DFT results

formula; system; theory; remark; result
a-GeS2; one HF molecule; transition-state theory on rev-vdW-DF2 on r²SCAN+rVV10 geometries; "not checked against measurements; a learned potential made the glass; may hold only below about 10^4 Pa; uncertain by an order of magnitude or more; a real film may be far more permeable"; log₁₀[P/(mol m⁻¹ s⁻¹ Pa⁻¹)] for the dilute gas at 25 °C, 5-cell median -15.1
borosilicate glass (Si30B8O72 model, Si:B = 15:4); one H2O molecule, bottleneck of one cell, d(center–nearest atom) = 2.09 Å in the unperturbed host, guest–host d_min = 1.78 Å for H···O; transition-state theory on r²SCAN+rVV10; "not checked against measurements; the glass is a bond-switching model; may hold only below about 10^5 Pa; what the saddle joins is unconfirmed; the barrier is only a lower bound for its path; a lower path may be missing; uncertain by an order of magnitude or more; a real film may be far more permeable"; log10 permeability coefficient (mol m⁻¹ s⁻¹ Pa⁻¹) for that cell at 25 °C, dilute gas -19.7
amorphous Ga2O3; one Ar atom; transition-state theory on PBE0-D3(BJ) on r²SCAN+rVV10 geometries; "not checked against measurements; a learned potential made the glass; uncertain by an order of magnitude or more; a real film may be far more permeable; in some cells a lower path may be missing, or the top is approximate, as no saddle converged, or one of the path's saddles is unconfirmed, so the barrier may be too low, or what the saddle joins is unconfirmed"; "log₁₀[P/(mol m⁻¹ s⁻¹ Pa⁻¹)] for the dilute gas at 25 °C, 5-cell median -86.3; log₁₀[P/(mol m⁻¹ s⁻¹ Pa⁻¹)] for the dilute gas at 200 °C, 5-cell median -59.7; log₁₀[P/(mol m⁻¹ s⁻¹ Pa⁻¹)] for the dilute gas at 400 °C, 5-cell median -46.2"
a-HfAl2O5; one N2 molecule, bottleneck of one cell, d(center–nearest atom) = 1.89 Å in the unperturbed host, guest–host d_min = 2.03 Å for N···O; transition-state theory on r²SCAN+rVV10; "not checked against measurements; a learned potential made the glass; for the intact gas, which may also react with the glass; the gas reacts beyond the saddle; the gas is partly an ion, which semilocal DFT favours; a lower path may be missing; uncertain by an order of magnitude or more; a real film may be far more permeable"; "log10 permeability coefficient (mol m⁻¹ s⁻¹ Pa⁻¹) for that cell at 25 °C, dilute gas -108.6; log10 permeability coefficient (mol m⁻¹ s⁻¹ Pa⁻¹) for that cell at 200 °C, dilute gas -74.4; log10 permeability coefficient (mol m⁻¹ s⁻¹ Pa⁻¹) for that cell at 400 °C, dilute gas -57.0"
a-Zr2Al2O7; one triplet O2 molecule; transition-state theory on PBE0-D3(BJ) on r²SCAN+rVV10 geometries; "not checked against measurements; a learned potential made the glass; the search can miss sites where the gas takes an electron or reacts; for the intact gas, which may also react with the glass; may be too low, as a cell with no path isn't counted; uncertain by an order of magnitude or more; a real film may be far more permeable; in some cells the gas is partly an ion, which semilocal DFT favours, or some of the gas's spin passes to the glass, or a lower path may be missing"; "log₁₀[P/(mol m⁻¹ s⁻¹ Pa⁻¹)] for the dilute gas at 25 °C, 3-cell median -94.2; log₁₀[P/(mol m⁻¹ s⁻¹ Pa⁻¹)] for the dilute gas at 200 °C, 3-cell median -65.2; log₁₀[P/(mol m⁻¹ s⁻¹ Pa⁻¹)] for the dilute gas at 400 °C, 3-cell median -50.4"
organosilicate glass (SiCOH) with CH2 as a quarter of its bridges (modelled as Si32C16O48H32); one HF molecule, at one cell's bottleneck, in a ring of 8 Si, 2 C and 6 O atoms, centred 2.17 Å from the nearest atom of the undisturbed glass, closest contact H to O 1.57 Å; transition-state theory on r²SCAN+rVV10; "not checked against measurements; the glass is a bond-switching model; uncertain by an order of magnitude or more; a real film may be far more permeable"; "log10 permeability coefficient (mol m⁻¹ s⁻¹ Pa⁻¹) for that cell at 200 °C, dilute gas -15.5; log10 permeability coefficient (mol m⁻¹ s⁻¹ Pa⁻¹) for that cell at 400 °C, dilute gas -15.4"
a-As2Se3; one N2 molecule; transition-state theory on rev-vdW-DF2 on r²SCAN+rVV10 geometries; "not checked against measurements; a learned potential made the glass; uncertain by an order of magnitude or more; a real film may be far more permeable; in some cells one of the path's saddles is unconfirmed, so the barrier may be too low, or a lower path may be missing, or the top is approximate, as no saddle converged, or what the saddle joins is unconfirmed, or the barrier is only a lower bound for its path"; "log₁₀[P/(mol m⁻¹ s⁻¹ Pa⁻¹)] for the dilute gas at 25 °C, 5-cell median -27.6; log₁₀[P/(mol m⁻¹ s⁻¹ Pa⁻¹)] for the dilute gas at 200 °C, 5-cell median -22.7; log₁₀[P/(mol m⁻¹ s⁻¹ Pa⁻¹)] for the dilute gas at 400 °C, 5-cell median -20.2"
a-GeSe2; one HCl molecule, bottleneck of one cell, d(center–nearest atom) = 1.69 Å in the unperturbed host, guest–host d_min = 2.20 Å for H···Se; transition-state theory on r²SCAN+rVV10; "not checked against measurements; a learned potential made the glass; the gas only turns or shifts at the saddle; the barrier is only a lower bound for its path; a lower path may be missing; the top is approximate, as no saddle converged; uncertain by an order of magnitude or more; a real film may be far more permeable"; "log10 permeability coefficient (mol m⁻¹ s⁻¹ Pa⁻¹) for that cell at 200 °C, dilute gas -23.6; log10 permeability coefficient (mol m⁻¹ s⁻¹ Pa⁻¹) for that cell at 400 °C, dilute gas -21.1"
amorphous GeSe; one N2 molecule, at one cell's bottleneck, in a ring of 10 Ge and 6 Se atoms, centred 2.32 Å from the nearest atom of the undisturbed glass, closest contact N to Se 2.79 Å; transition-state theory on r²SCAN+rVV10; "not checked against measurements; a learned potential made the glass; uncertain by an order of magnitude or more; a real film may be far more permeable"; "log10 permeability coefficient (mol m⁻¹ s⁻¹ Pa⁻¹) for that cell at 25 °C, dilute gas -31.7; log10 permeability coefficient (mol m⁻¹ s⁻¹ Pa⁻¹) for that cell at 200 °C, dilute gas -25.6; log10 permeability coefficient (mol m⁻¹ s⁻¹ Pa⁻¹) for that cell at 400 °C, dilute gas -22.4"
a-WO3; one He atom, bottleneck of one cell, d(center–nearest atom) = 3.65 Å in the unperturbed host, guest–host d_min = 3.64 Å for He···O; transition-state theory on r²SCAN+rVV10; "not checked against measurements; a learned potential made the glass; its cells are open ones, with large voids; may be far too high, as there is hardly a barrier; the top is approximate, as no saddle converged; uncertain by an order of magnitude or more; a real film may be far more permeable"; "log10 permeability coefficient (mol m⁻¹ s⁻¹ Pa⁻¹) for that cell at 25 °C, dilute gas -11.9; log10 permeability coefficient (mol m⁻¹ s⁻¹ Pa⁻¹) for that cell at 200 °C, dilute gas -11.8; log10 permeability coefficient (mol m⁻¹ s⁻¹ Pa⁻¹) for that cell at 400 °C, dilute gas -11.8"
amorphous hydrogenated silicon carbide (a-SiC:H) containing 42 at.% hydrogen (Si40C44H60 model); one NO molecule, bottleneck of one cell, d(center–nearest atom) = 1.84 Å in the unperturbed host, guest–host d_min = 1.84 Å for N···H; transition-state theory on r²SCAN+rVV10; "not checked against measurements; the glass is a bond-switching model; the search can miss sites where the gas takes an electron or reacts; for the intact gas, which may also react with the glass; uncertain by an order of magnitude or more; a real film may be far more permeable"; "log10 permeability coefficient (mol m⁻¹ s⁻¹ Pa⁻¹) for that cell at 25 °C, dilute gas -39.1; log10 permeability coefficient (mol m⁻¹ s⁻¹ Pa⁻¹) for that cell at 200 °C, dilute gas -30.5; log10 permeability coefficient (mol m⁻¹ s⁻¹ Pa⁻¹) for that cell at 400 °C, dilute gas -26.1"
a-ZrSiO4; one Ar atom; transition-state theory on r²SCAN+rVV10; "not checked against measurements; a learned potential made the glass; uncertain by an order of magnitude or more; a real film may be far more permeable"; "log₁₀[P/(mol m⁻¹ s⁻¹ Pa⁻¹)] for the dilute gas at 25 °C, 5-cell median -58.4; log₁₀[P/(mol m⁻¹ s⁻¹ Pa⁻¹)] for the dilute gas at 200 °C, 5-cell median -42.1; log₁₀[P/(mol m⁻¹ s⁻¹ Pa⁻¹)] for the dilute gas at 400 °C, 5-cell median -33.8; log₁₀[P/(mol m⁻¹ s⁻¹ Pa⁻¹)] for the dilute gas at 900 °C, 5-cell median -25.5"
a-Y2O3; one H2 molecule, at one cell's bottleneck, in a ring of 3 Y and 3 O atoms, centred 1.81 Å from the nearest atom of the undisturbed glass, closest contact H to Y 2.10 Å; transition-state theory on r²SCAN+rVV10; "not checked against measurements; a learned potential made the glass; for the intact gas, which may also react with the glass; uncertain by an order of magnitude or more; a real film may be far more permeable"; "log10 permeability coefficient (mol m⁻¹ s⁻¹ Pa⁻¹) for that cell at 25 °C, dilute gas -42.7; log10 permeability coefficient (mol m⁻¹ s⁻¹ Pa⁻¹) for that cell at 200 °C, dilute gas -32.1; log10 permeability coefficient (mol m⁻¹ s⁻¹ Pa⁻¹) for that cell at 400 °C, dilute gas -26.7"
a-Ta2O5; one Kr atom; transition-state theory on r²SCAN on r²SCAN+rVV10 geometries; "not checked against measurements; a learned potential made the glass; uncertain by an order of magnitude or more; a real film may be far more permeable; in some cells one of the path's saddles is unconfirmed, so the barrier may be too low, or the energy may include a settling of the glass"; "log₁₀[P/(mol m⁻¹ s⁻¹ Pa⁻¹)] for the dilute gas at 25 °C, 5-cell median -83.9; log₁₀[P/(mol m⁻¹ s⁻¹ Pa⁻¹)] for the dilute gas at 200 °C, 5-cell median -58.2; log₁₀[P/(mol m⁻¹ s⁻¹ Pa⁻¹)] for the dilute gas at 400 °C, 5-cell median -45.2"
Si-rich a-SiN:H with 13 at.% H (Si52N56H16 model); one NH3 molecule, bottleneck of one cell, d(center–nearest atom) = 1.72 Å in the unperturbed host, guest–host d_min = 1.77 Å for N···Si; transition-state theory on r²SCAN+rVV10; "not checked against measurements; the glass is a bond-switching model; bonds of the glass change; for the intact gas, which may also react with the glass; the gas reacts beyond the saddle; a lower path may be missing; uncertain by an order of magnitude or more; a real film may be far more permeable"; "log10 permeability coefficient (mol m⁻¹ s⁻¹ Pa⁻¹) for that cell at 200 °C, dilute gas -53.4; log10 permeability coefficient (mol m⁻¹ s⁻¹ Pa⁻¹) for that cell at 400 °C, dilute gas -42.5"
a-La2Si2O7; one Kr atom, bottleneck of one cell, d(center–nearest atom) = 1.67 Å in the unperturbed host, guest–host d_min = 2.85 Å for Kr···O; transition-state theory on r²SCAN+rVV10; "not checked against measurements; a learned potential made the glass; bonds of the glass change; a lower path may be missing; the top is approximate, as no saddle converged; uncertain by an order of magnitude or more; a real film may be far more permeable"; "log10 permeability coefficient (mol m⁻¹ s⁻¹ Pa⁻¹) for that cell at 25 °C, dilute gas -68.9; log10 permeability coefficient (mol m⁻¹ s⁻¹ Pa⁻¹) for that cell at 200 °C, dilute gas -48.8; log10 permeability coefficient (mol m⁻¹ s⁻¹ Pa⁻¹) for that cell at 400 °C, dilute gas -38.6; log10 permeability coefficient (mol m⁻¹ s⁻¹ Pa⁻¹) for that cell at 900 °C, dilute gas -28.2"